## MnCoPtNi (Pmmm, #47), under biaxial strain of +1.5% in the (001) plane
HSE06 results
density of states within about 0.2 eV of the Fermi level: 0.264 states/eV per atom
spin polarisation near the Fermi level: -36.38 %
largest spin moment on one atom: 4.234 μB
energy relative to the unstrained cell: 2.944 meV/atom
mean in-plane stress, positive in tension: 2.218 GPa

## Ga₄AlN₄P (R3m, #160)
MS-B86bl results
density of states within about 0.2 eV of the Fermi level: 0.069 states/eV per atom

## In₂Te (R-3m, #166)
r2SCAN results
density of states within about 0.2 eV of the Fermi level: 0.319 states/eV per atom

## Ti₂Al (P6₃/mmc, #194)
MS2 results
density of states within about 0.2 eV of the Fermi level: 1.037 states/eV per atom

## LaHf₃ (P-6m2, #187)
r2SCAN results
density of states within about 0.2 eV of the Fermi level: 0.957 states/eV per atom
mean Fermi velocity: 2.788 10⁵ m/s
Drude plasma energy (mean over directions): 3.406 eV
Drude plasma energy (in the basal plane): 3.758 eV
Drude plasma energy (along c): 2.562 eV
resistivity times mean free path, ρλ (mean over directions): 16.56 10⁻¹⁶ Ω m²

## NbCoNiAl (F-43m, #216), 1.5 GPa
HSE06 results
density of states within about 0.2 eV of the Fermi level: 0.397 states/eV per atom
spin polarisation near the Fermi level: -4.07 %
largest spin moment on one atom: 1.799 μB

## BaCuSn₃ (I4mm, #107)
r2SCAN results
density of states within about 0.2 eV of the Fermi level: 0.242 states/eV per atom

## Ta₃W₂ (I4/mmm, #139), keeping the Ta₃Nb₂ lattice
HISS results
density of states within about 0.2 eV of the Fermi level: 0.774 states/eV per atom

## HfP₂ (P6/mmm, #191)
rev-vdW-DF2 results
density of states within about 0.2 eV of the Fermi level: 0.642 states/eV per atom
mean Fermi velocity: 7.267 10⁵ m/s

## Ta₂W₃Ti₂ (R-3m, #166), keeping the Ta₂W₃Mo₂ lattice
optB88-vdW results
density of states within about 0.2 eV of the Fermi level: 1.269 states/eV per atom

## CdNbPt2 (P4/mmm)
LAK results
density of states within about 0.2 eV of the Fermi level: 0.410 states/eV per atom

## HfZr₂AlC₄ (Pmmm, #47)
PBEsol results
density of states within about 0.2 eV of the Fermi level: 0.388 states/eV per atom
shear modulus (Hill average): 126.6 GPa
Young's modulus (Hill average): 318.2 GPa
Poisson's ratio (Hill average): 0.257
longitudinal speed of sound in a polycrystal: 7.171 km/s
transverse speed of sound in a polycrystal: 4.101 km/s

## MoV₃C₄ (Pmm2, #25)
r2SCAN results
density of states within about 0.2 eV of the Fermi level: 0.688 states/eV per atom

## Ba₂IrO₄ (I4/mmm, #139), under biaxial strain of -1% in the (110) plane
PBEsol results
density of states within about 0.2 eV of the Fermi level: 0.506 states/eV per atom
energy relative to the unstrained cell: 2.081 meV/atom
mean in-plane stress, positive in tension: -2.310 GPa

## HfTi4Mn (C2/m), -3.6% biaxial strain in the (001) plane
HSE06 results
density of states within about 0.2 eV of the Fermi level: 0.455 states/eV per atom
energy relative to the unstrained cell: 42.75 meV/atom
mean in-plane stress, positive in tension: -11.77 GPa

## ZrRu₂Sn (Fm-3m, #225), under biaxial strain of -1% in the (001) plane
LDA results
density of states within about 0.2 eV of the Fermi level: 0.114 states/eV per atom

## Ag₅Pd (P-62m, #189)
SG4 results
density of states within about 0.2 eV of the Fermi level: 0.291 states/eV per atom

## rock-salt TiN (Fm-3m), +2.4% biaxial strain in the (111) plane, other dimensions held
LDA results
density of states within about 0.2 eV of the Fermi level: 0.426 states/eV per atom
mean Fermi velocity: 6.902 10⁵ m/s
Drude plasma energy (mean over directions): 7.641 eV
Drude plasma energy (in the basal plane): 7.572 eV
Drude plasma energy (along c): 7.776 eV
resistivity times mean free path, ρλ (mean over directions): 6.068 10⁻¹⁶ Ω m²
lab value: unstrained TiN (Fm-3m): plasma energy = 7 eV

## LaCuRhGe₂ (I-4m2, #119)
MVS results
density of states within about 0.2 eV of the Fermi level: 0.650 states/eV per atom

## Al (Cmcm, #63)
rVV10 results
density of states within about 0.2 eV of the Fermi level: 0.398 states/eV per atom
mean Fermi velocity: 13.03 10⁵ m/s

## ScMnNiPt (F-43m, #216), keeping the ScMnRhPt lattice
LDA results
density of states within about 0.2 eV of the Fermi level: 0.737 states/eV per atom
mean Fermi velocity: 4.160 10⁵ m/s
spin polarisation near the Fermi level: -24.09 %
largest spin moment on one atom: 3.600 μB

## Hf₃S₂Se₃Te (P3m1, #156), under biaxial strain of -0.8% in the (0001) plane
r2SCAN results
density of states within about 0.2 eV of the Fermi level: 0.171 states/eV per atom

## Zn₄BiTeSBr (I-4m2, #119)
rVV10 results
density of states within about 0.2 eV of the Fermi level: 0.389 states/eV per atom

## Hf₄AgSnN₂ (P-6m2, #187)
HISS results
density of states within about 0.2 eV of the Fermi level: 0.299 states/eV per atom

## TiRhGe (P63/mmc)
OFR2 results
density of states within about 0.2 eV of the Fermi level: 0.609 states/eV per atom

## Pd₅Al (C2/m, #12)
r2SCAN-L results
density of states within about 0.2 eV of the Fermi level: 0.800 states/eV per atom

## A15 Zr3Sn (Pm-3n)
r2SCAN results
density of states within about 0.2 eV of the Fermi level: 1.314 states/eV per atom

## In₃Al₂P₂Bi₃ (R3m, #160), keeping the In₃Al₂P₂Sb₃ lattice
HSE06 results
density of states within about 0.2 eV of the Fermi level: 0.039 states/eV per atom

## Zr₂TiTe₆ (P-3m1, #164)
r2SCAN+rVV10+SOC results
density of states within about 0.2 eV of the Fermi level: 0.347 states/eV per atom

## WTaMoRu (P4mm, #99)
LDA results
density of states within about 0.2 eV of the Fermi level: 0.704 states/eV per atom
mean Fermi velocity: 3.558 10⁵ m/s

## Si3C (P3m1), at 20 GPa
GAM results
density of states within about 0.2 eV of the Fermi level: 0.266 states/eV per atom
mean Fermi velocity: 9.627 10⁵ m/s
Drude plasma energy (mean over directions): 8.679 eV
Drude plasma energy (in the basal plane): 9.073 eV
Drude plasma energy (along c): 7.833 eV
resistivity times mean free path, ρλ (mean over directions): 7.479 10⁻¹⁶ Ω m²

## delta-Pd₂Al₃, 4.5 GPa
r2SCAN+SOC results
density of states within about 0.2 eV of the Fermi level: 0.210 states/eV per atom